First-principles data

Compound & Space group & Functional & Remark & Result \\
\hline
rhombohedral PaSc$_{3}$Ru$_{3}$ & R3m, #160 & DFT (r2SCAN) & - & number of electrons in occupied 6d states per Pa atom 3.4; centre of gravity of the occupied Pa 6d states with respect to the Fermi energy -3.25 eV; number of electrons in occupied 5f states per Pa atom 1.8; centre of gravity of the occupied Pa 5f states with respect to the Fermi energy -2.32 eV; number of electrons in occupied 3d states per Sc atom 1.7; centre of gravity of the occupied Sc 3d states with respect to the Fermi energy -2.29 eV \\
trigonal LaMgZn$_{2}$Ge$_{2}$ & P$\bar{3}$m1, #164 & DFT (r2SCAN) & - & number of electrons in occupied 5d states per La atom 2.4; centre of gravity of the occupied La 5d states with respect to the Fermi energy -2.69 eV; number of electrons in occupied 4f states per La atom 0.2; centre of gravity of the occupied La 4f states with respect to the Fermi energy -1.64 eV; number of electrons in occupied 3d states per Zn atom 10; centre of gravity of the occupied Zn 3d states with respect to the Fermi energy -8.00 eV \\
MnRhPtCu & Pmmm & DFT (r2SCAN) & - & number of electrons in occupied 3d states per Mn atom 5.5; centre of gravity of the occupied Mn 3d states with respect to the Fermi energy -2.89 eV; number of electrons in occupied 4d states per Rh atom 8.5; centre of gravity of the occupied Rh 4d states with respect to the Fermi energy -2.27 eV; number of electrons in occupied 5d states per Pt atom 9.1; centre of gravity of the occupied Pt 5d states with respect to the Fermi energy -3.35 eV \\
tetragonal VFeRhIr & I$\bar{4}$m2, #119 & DFT (r2SCAN) & metallic, and in good metals electrons carry most of the heat & bulk/shear modulus ratio 1.97; longitudinal speed of sound 5.70 km/s; shear sound velocity 3.14 km/s; average speed of sound 3.50 km/s; Debye temperature T$_{D}$ 439 K; glass limit of κ$_{lat}$ 1.2 W/(m K) \\